DFT results

- wurtzite GaN, Ga-site Fe adjacent to Ga-site Be, charge -1, spin 5/2, about C1 symmetry, nucleus: Ga with 4 N at 1.94 to 1.96 Å, 3.21 Å from the atom with the most spin, mean of 2 alike: HSE06 (remark: the isotropic part lacks core polarization) isotropic hyperfine parameter a(⁶⁹Ga) 5.96 MHz, anisotropic part (A∥ − a_iso)/2 of the ⁶⁹Ga hyperfine interaction 0.86 MHz
- beta-Ga2O3 (space group C2/m), Ga-site Ta, charge +1, spin 1/2, on the Ga site with 6 O at a mean 2.00 Å, about Cs symmetry, nucleus: Ga with 6 O at 1.91 to 2.08 Å, 3.14 Å from the atom with the most spin, mean of 2 alike: PBEsol on HSE06 geometries (remark: sensitive to the k-mesh; the isotropic part lacks core polarization) isotropic hyperfine parameter a(⁶⁹Ga) 495 MHz, anisotropic part (A∥ − a_iso)/2 of the ⁶⁹Ga hyperfine interaction 2.32 MHz